Simulation summary

Q: What does r2SCAN+rVV10 give for single-layer TiOCl2 with the NbOI2-type structure (relaxed from a polar start) (remark: not checked against measurements; another form is lower than the polar one)?
A: The distance between the top and bottom atomic planes is 3.36 Å, the in-plane 2D polarization is 214 pC/m and the effective charge per metal atom averaged over the polar displacement is 9.2 e.